hydroxylated α-Al2O3(1-102), with 4.1 terminal OH and 4.1 bridging OH per nm², surface Al atom (bonded to 5 O, and to N of the adsorbate; 1.6 Å below the adsorbate-free surface's top heavy atom) beside intact adsorbed pyridine, coverage 0.82 per nm² | r2SCAN+rVV10 | shortest Al-O bond distance 1.79 Å | maximum bond distance r_max(Al–O) 2.03 Å | Al(surface)-N(adsorbate) bond distance 2.03 Å